Computed values

InLiK4F8 in C2/m / PET-MAD-S 1.6 (machine-learned potential) / lowest zone-centre optic mode frequency (negative when imaginary) 39.03 cm^-1
ordered Mg0.25Zn0.75Se in Pmm2 / PBE+D3(BJ) / lowest zone-centre optic mode frequency (negative when imaginary) 56.96 cm^-1
Bi2Te3, ultrathin sheet, isotropic in-plane strain of +1.5% / DFT (PBE) / lowest zone-centre optic mode frequency (negative when imaginary) 35.05 cm^-1
ZrN in P63/mmc, +1.6% biaxial strain in the (0001) plane / DFT (PBEsol) / lowest zone-centre optic mode frequency (negative when imaginary) 171.1 cm^-1
GaAgSSe in R3m / optB88-vdW / lowest zone-centre optic mode frequency (negative when imaginary) 64.70 cm^-1
α-quartz BeF2 / DFT (PBEsol) / lowest zone-centre optic mode frequency (negative when imaginary) 84.56 cm^-1 / average electronic part of the relative permittivity 1.816 / long-wavelength refractive index n∞ averaged over polarisation directions 1.348 / refractive index difference ne − no 0.003 [lab value: BeF2 (amorphous): refractive index = 1.275 (visible light, printed wavelength doubtful)]
RuNi in P4/mmm / DFT (PBEsol) / lowest zone-centre optic mode frequency (negative when imaginary) 184.4 cm^-1
Zn2Ni5Fe3 in P4/mmm / PET-OMat-S (machine-learned potential) / lowest zone-centre optic mode frequency (negative when imaginary) 65.59 cm^-1
Al6CuAg2NiCo2 in Pmm2 / MACE-MPA-0 (machine-learned potential) / lowest zone-centre optic mode frequency (negative when imaginary) 37.73 cm^-1
2H-SiC in P6_3mc / DFT (PBEsol) / lowest zone-centre optic mode frequency (negative when imaginary) 253.4 cm^-1
TaW in Cmmm / DFT (PBE) / lowest zone-centre optic mode frequency (negative when imaginary) 137.2 cm^-1
ordered CuCl0.2Br0.8 in I4/mmm / DFT (PBE) / lowest zone-centre optic mode frequency (negative when imaginary) -75.08 cm^-1
ordered InP0.5As0.5 in P-4m2 / PET-OMat-S (machine-learned potential) / lowest zone-centre optic mode frequency (negative when imaginary) 59.58 cm^-1
CrHfN2 in P-6m2 / PET-OMat-S (machine-learned potential) / lowest zone-centre optic mode frequency (negative when imaginary) 186.8 cm^-1
AlBiO3 in R-3, +2.4% biaxial strain in the (0001) plane, other dimensions held / r²SCAN+D4 / lowest zone-centre optic mode frequency (negative when imaginary) 107.8 cm^-1
hexagonal Na3Sb in P63/mmc, +2.4% biaxial strain in the (11-20) plane / DFT (PBEsol) / lowest zone-centre optic mode frequency (negative when imaginary) 41.81 cm^-1
Cd2AsI in P3m1, shear strain of +3% between the [0001] and [1-100] directions / revPBE+D3 / lowest zone-centre optic mode frequency (negative when imaginary) 30.14 cm^-1
In2Cu2Ag2Au3 in P3m1 / MACE-MPA-0 (machine-learned potential) / lowest zone-centre optic mode frequency (negative when imaginary) 32.24 cm^-1
cubic TiSrO3 in Pm-3m, (110)-plane biaxial strain: -1% / DFT (PBE) / lowest zone-centre optic mode frequency (negative when imaginary) -127.1 cm^-1 / average electronic part of the relative permittivity 6.309 / long-wavelength refractive index n∞ averaged over polarisation directions 2.512 [lab value: unstrained TiSrO3 (cubic, Pm-3m): refractive index = 2.41 (298 K); unstrained TiSrO3 (perovskite, Pm-3m): electronic permittivity = 5.2]
ZrSiGe2 in P-4m2 / SevenNet-l3i5 (machine-learned potential) (remark: doubtful: it relaxed to a cell whose proportions differ from the given one's by over 8%) / lowest zone-centre optic mode frequency (negative when imaginary) 31.08 cm^-1
cubic PbCsBr3, uniaxial [110] strain of +2%, laterally clamped / DFT (PBEsol) / lowest zone-centre optic mode frequency (negative when imaginary) -25.78 cm^-1
PdCo2Mn in P4mm / PET-OMat-S (machine-learned potential) / lowest zone-centre optic mode frequency (negative when imaginary) 110.5 cm^-1
4H-ZnS / PET-MAD-S 1.6 (machine-learned potential) / lowest zone-centre optic mode frequency (negative when imaginary) 55.41 cm^-1
α-LiFeO2-type InLiO2, (001)-plane biaxial strain: -3.6% / DFT (PBEsol) / lowest zone-centre optic mode frequency (negative when imaginary) 132.5 cm^-1
TiSiO4 in F-43m / DFT (PBEsol) / lowest zone-centre optic mode frequency (negative when imaginary) 18.86 cm^-1 / average electronic part of the relative permittivity 2.597 / long-wavelength refractive index n∞ averaged over polarisation directions 1.612 / refractive index difference ne − no 0.000
ordered Ga0.75Al0.25N in Cm / DFT (PBE) / lowest zone-centre optic mode frequency (negative when imaginary) 144.7 cm^-1 / average electronic part of the relative permittivity 5.564 / long-wavelength refractive index n∞ averaged over polarisation directions 2.359
ZrNb4N5 in R-3m / MACE-MPA-0 (machine-learned potential) / lowest zone-centre optic mode frequency (negative when imaginary) -41.63 cm^-1
WAsBr, ultrathin sheet, isotropic in-plane strain of +1% / rev-vdW-DF2 / lowest zone-centre optic mode frequency (negative when imaginary) 133.4 cm^-1
hexagonal-diamond Ge in P6_3/mmc, (10-10)-plane biaxial strain: +2.4% / DFT (PBEsol) / lowest zone-centre optic mode frequency (negative when imaginary) 53.36 cm^-1
hcp Ag in P6_3/mmc / GFN1-xTB (tight binding) / lowest zone-centre optic mode frequency (negative when imaginary) 63.75 cm^-1
Ti3PbBa2O9 in P-3m1 / MACE-MPA-0+D3(BJ) (machine-learned potential) / lowest zone-centre optic mode frequency (negative when imaginary) -176.0 cm^-1
ordered HgSe0.5Te0.5 in R3m, at 3 gigapascals / DFT (PBEsol) / lowest zone-centre optic mode frequency (negative when imaginary) 11.30 cm^-1